- Pd₂Ag intermetallic (Immm, orthorhombic), spin-orbit: if heavy: r²SCAN r2SCAN square-wire resistivity ρ (w = 8 nm, T = 300 K, any SOC correction included) 11.0 μΩ·cm
- RbGe₃As₃ (Pnma, orthorhombic): r²SCAN net magnetization 0.00 Bohr magnetons per atom
- lanthanum fluoroselenide (P6₃/mmc, hexagonal): r²SCAN E_form -3.35 eV/atom
- ilmenite-type cadmium metatitanate, gap: G0W0, wavelength: 633, pitch: 285, height: 316: Meep, on r2SCAN with the gap of G0W0 from r2SCAN flat-lens zone efficiency at λ = 633 nm 38.3 %
- TaNbO₅ (tantalum niobium oxide) (Pnma, orthorhombic): a fit to the RPA's screening (on r2SCAN's bands) screening wave vector 1.18 Å⁻¹
- Sr₂CaLa₂Zr₃O₁₂ (112̄) surface (P1, triclinic): r²SCAN surface energy σ 1.23 J/m2
- ZrSn₂ intermetallic (Fddd, orthorhombic): the Boltzmann equation for a metal (r2SCAN, scaled by Ziman's formula, with PBEsol's spin-orbit correction) ρ_ph(77 K) from Ziman's formula (r2SCAN, with any SOC correction) 2.81 μΩ·cm
- GaSi3C3N (Pm): HSE computed smallest direct gap 4.22 eV